Calculated properties

BLYP run on HfPbPd (Pnma), same cell size and shape as HfCuPb finished: density of electronic states g(E) within roughly 0.4 eV on either side of the Fermi level = 0.595 states/eV per atom
DFT (r2SCAN) run on CoNi5Pt2 (Cmmm) finished: calculated energy band gap = 0.00 eV
DFT (r2SCAN) run on L12 Pt3Ag (Pm-3m), -1% uniaxial strain along [110] finished: calculated energy band gap = 0.00 eV
HISS run on CrMn3Nb2Ni6 (C2/m), same cell size and shape as Nb2CrMn3Ru6 finished: density of electronic states g(E) within roughly 0.4 eV on either side of the Fermi level = 0.261 states/eV per atom, spin polarization near the Fermi level = 14.14 %, highest spin magnetic moment among all atomic sites = 4.319 μ_B
PET-MAD-S 1.6 (machine-learned potential) run on BaSe3Ti (I4/mcm) finished: polycrystalline shear modulus in the Voigt-Reuss-Hill approximation = 28.58 GPa, Hill Young's modulus EH = 74.50 GPa, C11 = 99.47 GPa, C12 = 34.20 GPa, C13 = 49.55 GPa, C33 = 106.1 GPa
TM run on Ag2As2Ba (I4/mmm), at 2 GPa finished: density of electronic states g(E) within roughly 0.2 eV on either side of the Fermi level = 0.394 states/eV per atom
hybrid DFT (HSE06) run on Ag2F5In (Cmcm), biaxial ε∥ = +1%, (010) plane finished: calculated energy band gap = 2.97 eV
DFT-LDA run on F4Si (C2/c) finished: calculated energy band gap = 8.05 eV
DD-PBE0 run on AuCl3 (P21/c), biaxial ε∥ = +1%, (001) plane finished: calculated smallest direct gap = 3.516 eV
MVS run on FeGaV6 (Pm-3) finished: density of electronic states g(E) within roughly 0.2 eV on either side of the Fermi level = 0.850 states/eV per atom
rMS-RPBEl run on CsCl-type CoSi finished: calculated energy band gap = 0.00 eV
DFT (r2SCAN) run on Mo5Ta3 (Imm2), at 4 GPa finished: atomic volume = 16.1 A^3/atom